First-principles data

Task: estimate the G0W0@ωB97X-D3(BJ)//ωB97X-D3(BJ) result for gaseous Se(NHMe)(NEtMe) (name: (ethylmethylamido)(methylamido)selenium).
Answer: IE of occupied level 13, numbered from the top with degenerate levels merged 18.9 eV

Q: What does G0W0@ωB97X-D3(BJ)//ωB97X-D3(BJ) give for gaseous C2F3 (name: trifluorovinyl radical) (remark: not checked against measurements)?
A: The IE of occupied level 13, numbered from the top with degenerate levels merged is 26.1 eV, the IE of occupied level 14, numbered from the top with degenerate levels merged is 38.8 eV and the IE of occupied level 15, numbered from the top with degenerate levels merged is 40.3 eV.

Q: What does G0W0@ωB97X-D3(BJ)//ωB97X-D3(BJ) give for gaseous Rh(EtCp)(C2H4) (name: (ethylcyclopentadienyl)(ethylene)rhodium) (remark: not checked against measurements)?
A: The IE of occupied level 13, numbered from the top with degenerate levels merged is 14.7 eV, the IE of occupied level 14, numbered from the top with degenerate levels merged is 15.3 eV, the IE of occupied level 15, numbered from the top with degenerate levels merged is 16.9 eV, the IE of occupied level 16, numbered from the top with degenerate levels merged is 17.9 eV, the IE of occupied level 17, numbered from the top with degenerate levels merged is 18.7 eV and the IE of occupied level 18, numbered from the top with degenerate levels merged is 20.4 eV.

Q: What does G0W0@ωB97X-D3(BJ)//ωB97X-D3(BJ) give for gaseous Rh(PF3) (name: (trifluorophosphine)rhodium) (remark: not checked against measurements)?
A: The IE of occupied level 13, numbered from the top with degenerate levels merged is 22.0 eV, the IE of occupied level 14, numbered from the top with degenerate levels merged is 37.6 eV and the IE of occupied level 15, numbered from the top with degenerate levels merged is 39.1 eV.